## In3P2As in No. 44
HSE06 results
computed smallest direct gap: 1.131 eV

## Cd2SeTe in I-42d, at 0.5 GPa
HSE06 results
computed smallest direct gap: 1.438 eV

## LiAgPbF6 in P312
r²SCAN results
computed smallest direct gap: 0.987 eV

## Cd2SiO4 in No. 164
r²SCAN results
computed smallest direct gap: 1.889 eV

## Zn3Ca2STe4 in No. 160
r²SCAN+SOC results
computed smallest direct gap: 1.397 eV

## AuPbSnBr7 in No. 1
HSE06 results
computed smallest direct gap: 1.813 eV

## SrCaSi in P42/mmc
TASK results
computed smallest direct gap: 0.793 eV

## hafnon (HfSiO4), under 10 GPa
HSE06 results
computed smallest direct gap: 7.390 eV